Sr4Cu4Si7Ge (Cm) / HSE12s / calculated energy gap: 0.0 eV
Ag2CdSnTe3Se (Cm) / r²SCAN / mean atomic volume: 32 Å3/atom
TaPt5, (110) thin film, slab thickness ca. 14 Å, Miller indices {311} in the underlying cubic lattice, Rh substitution at the outermost Pt positions / GGA-PBEsol / vacuum work function: 5.0 eV
MgCd2Sn3O6 (P1), In incorporated on the Cd sublattice (site 1 of 2), 1-in-4 replacement / PBEsol+D3(BJ) (remark: doubtful: it includes the strain energy of another functional's geometry) / ΔE_sub: 0.4 eV
cation-ordered orthorhombic ZnTiN2 (010), 6.5 Å thick layer / GGA-PBEsol / CBM depth below vacuum: 2.7 eV
Ti3Ru4Al (100) (I4/mmm), 6.4 Å thick layer / HSE / density of states within about 0.2 eV of the Fermi energy: 0.462 states/eV per atom
tetragonal BaMoO4 / RS-DDH / calculated largest gap near EF: 6.732 eV / calculated HOMO-LUMO energy gap ΔEHL: 6.732 eV [measured: optical gap = 4.3 eV (scheelite, powder, solid-state synthesis at 900 C, crystallite size 154 nm, UV-Vis absorption)]
NaCl-type CdSe, Pb incorporated on the Cd sublattice, 1-in-16 replacement / HSE (remark: doubtful: it includes the strain energy of another functional's geometry) / ΔE_sub: 0.0 eV